Simulation summary

monoclinic CuIn₂PSe₂ (No. 9) / hybrid DFT (HSE06) / theoretical lowest direct bandgap 0.79 eV / theoretical band-gap energy (incl. SOC) 0.77 eV / calculated density 5.29 g/cm3 / ΔE vs. competing phases 11 meV atom⁻¹
triclinic Cu₁₅Cd₈TiSn₈Te₁₆S₁₆ (No. 1) / r2SCAN+rVV10 (remark: the magnetic order is undecided) / magnetic moment 0.02 Bohr magnetons per atom
monoclinic Ca₃Al₂TiSi₃O₁₃F₂ (111) surface (No. 9) / DFT (r2SCAN) (remark: may be polar) / surface energy σ 1.58 J/m2
orthorhombic Co₅Al₆ intermetallic (No. 71), (001) surface plane / the study of adsorption in BEEF-vdW (on RPBE's structures) / σ_BEEF-vdW(ΔE_ads(H)) 0.08 eV / σ_BEEF-vdW(ΔE_ads(S)) 0.15 eV / Bayesian error estimate (BEEF-vdW) for the difference in hydrogen and sulfur adsorption energies 0.13 eV
Ag3HfF7 (Cm) / r2SCAN+rVV10 / enthalpy of formation -2.53 eV atom⁻¹
tetragonal praseodymium magnesium silicide PrMg₆Si₂ (No. 123) / DFT (r2SCAN) / enthalpy of formation -0.25 eV atom⁻¹
orthorhombic europium aluminum selenide EuAl₂Se₄ (No. 66) / DFT (r2SCAN) / bulk elastic modulus 35 GPa
monoclinic Zr₆Sb₂N (203̄) surface (No. 12) / DFT (r2SCAN) / surface energy σ 1.72 J/m2
chalcopyrite copper indium selenide (No. 122) / DFT (r2SCAN) / enthalpy of formation -0.56 eV atom⁻¹ [measured: formation enthalpy -200 kJ/mol]
tetragonal MnFe₄Al₃ intermetallic (No. 123) / DFT (r2SCAN) / bulk elastic modulus 129 GPa
cubic Hf₂Mn intermetallic (No. 227), no spin / DFT (r2SCAN) / shear modulus 61.5 GPa / Young's modulus of elasticity 162 GPa
monoclinic Cu₂HgSnTeS₃ (No. 8), neutral copper vacancy / DFT (r2SCAN) / vacancy-induced change in total magnetic moment 0.00 Bohr magnetons